First-principles data

Task: estimate the r2SCAN+U and HSE06 result for La2MnTiO6 (space group P21/c).
Answer: static relative permittivity 35.3

Q: What does r2SCAN with spin–orbit coupling give for holes in Ca6HfS8 (space group Fm-3m, cubic)?
A: The maximum power factor per unit relaxation time (PF/τ) at room temperature is 9.2 ×10¹⁰ W/(m K² s), the maximum power factor per unit relaxation time (PF/τ) at 600 K is 26 ×10¹⁰ W/(m K² s) and the maximum power factor per unit relaxation time (PF/τ) at 900 K is 36 ×10¹⁰ W/(m K² s).

Q: What does r2SCAN+U give for Rb4K2Fe2O5 (space group C2/m, monoclinic)?
A: The lattice vibrational free energy at 50 K is 35 meV atom⁻¹, the lattice vibrational free energy at 100 K is 30 meV atom⁻¹, the lattice vibrational free energy at 200 K is 8 meV atom⁻¹, the lattice vibrational free energy at 298 K is -25 meV atom⁻¹, the lattice vibrational free energy at 600 K is -165 meV atom⁻¹ and the lattice vibrational free energy at 1000 K is -411 meV atom⁻¹.

Q: What does r2SCAN give for Sr6Nb2O11 (space group P1, triclinic) (remark: signs depend on the cell's orientation)?
A: The d11 is -1.6 pC/N, the d12 is 1.4 pC/N, the d13 is 0.4 pC/N, the d14 is 0.1 pC/N, the d15 is -0.5 pC/N and the d16 is -2.5 pC/N.

Task: estimate the r2SCAN+rVV10 result for AgAl5Te8 (space group P-42m) (at 600 K).
Answer: frequency ω at which the normalized cumulative κ_L reaches 50% 32 cm⁻¹ and frequency ω at which the normalized cumulative κ_L reaches 90% 80 cm⁻¹

Q: What does r2SCAN+rVV10 give for Au2SbF8 (space group C2/m)?
A: The average on-site force constant of Au is 257 N/m, the average on-site force constant of Sb is 752 N/m and the average on-site force constant of F is 159 N/m.

Q: What does r2SCAN+rVV10 give for Ba3Zr2S7 (space group P42/mnm) (remark: without LO-TO splitting)?
A: The highest optical phonon frequency at Γ is 442 cm⁻¹.

Task: estimate the r2SCAN result for Sr6CdHf(BO3)6 (space group R-3, rhombohedral) (at 300 K).
Answer: median mean free path of heat carriers 18 nm, median heat-carrier speed 2.7 km s⁻¹ and median relaxation time of heat-carrying phonons 5.2 ps

Task: estimate the HSE06 with spin–orbit coupling result for holes in BaCuSb (space group P6_3/mmc, hexagonal).
Answer: absolute Seebeck coefficient S(T = 600 K) at doping level N = 1e+18 cm⁻³ 17 μV/K, absolute Seebeck coefficient S(T = 600 K) at doping level N = 1e+19 cm⁻³ 44 μV/K and absolute Seebeck coefficient S(T = 600 K) at doping level N = 1e+20 cm⁻³ 69 μV/K

Q: What does r2SCAN give for NaAg3S2 (space group Fd-3m, cubic)?
A: The theoretical E_g is 1.44 eV.

Q: What does r2SCAN give for Ca2MgP2 (space group Cmc2_1, orthorhombic) (at 600 K)?
A: The lattice thermal conductivity along the a axis within a single 100 nm grain is 2.1 W/mK, the lattice thermal conductivity along the b axis within a single 100 nm grain is 1.3 W/mK and the lattice contribution to the thermal conductivity along c within one grain of size 100 nm is 1.6 W/mK.

Q: What does r2SCAN+U and HSE06 give for LaCoIrO6 (space group P312) (remark: signs depend on the cell's orientation)?
A: The d14 is -10.7 pC/N and the d22 is -2.7 pC/N.